{"formula": "Mg4SSeTe2", "sg": "Amm2", "xc": "r²SCAN", "average volume per atom [A^3/atom]": 28.8}
{"formula": "Mo2ZrTe6", "sg": "#162", "xc": "optB88-vdW", "average volume per atom [A^3/atom]": 27.5}